First-principles data

r2SCAN+rVV10 on rev-vdW-DF2 geometries predicts that an ordered monolayer of the thiol C12H26S (R-SH → RS* + ½ H2, R = dodecyl) on bare Ti(0001) surface (Γ = 3.85 molecules nm⁻², 2/cell) (remark: not checked against measurements; r2SCAN+rVV10's magnetism here may be an artefact) has a surface work function prior to functionalisation of 4.62 eV.
DFT (LDA) predicts that B_Mg + V_Mg co-doped rocksalt MgO (4 and 2 per 16 f.u.) (lowest-energy configuration found, zero stress, space group Cm, pseudocubic axes with a ≤ b ≤ c) (remark: not checked against measurements; the rock-salt cell is partly reconstructed; includes local shifts around the defects) has a mean Mg polar displacement ⟨u_a⟩ of 0.084 Å, an avg. Mg polar shift ∥ b of 0.124 Å, a site-averaged Mg polar displacement δ_c of 0.212 Å and an ionic polarization calculated from formal charges of 65.9 μC cm⁻².
r2SCAN+rVV10 gives BN (P63/mmc) (layered hexagonal structure, in shear on (0001) along [1-100], other stresses relaxed) a shear component of the Cauchy stress at an imposed shear strain of 1.4% of 0.09 GPa, a shear component of the Cauchy stress at an imposed shear strain of 3.5% of 0.21 GPa, a shear component of the Cauchy stress at an imposed shear strain of 5.2% of 0.29 GPa, a shear component of the Cauchy stress at an imposed shear strain of 6.1% of 0.32 GPa, a shear component of the Cauchy stress at an imposed shear strain of 7% of 0.35 GPa and a shear component of the Cauchy stress at an imposed shear strain of 8.2% of 0.35 GPa.
DFT-r2SCAN gives a free-standing 2.2 nm thick (110) film of Os2Al3 (I4/mmm) (10 atomic layers) a relaxed interlayer distance between layers 1 and 2 from the top of 2.204 Å, a relaxed interlayer distance between layers 2 and 3 from the top of 2.187 Å and a relaxed interlayer distance between layers 3 and 4 from the top of 2.197 Å.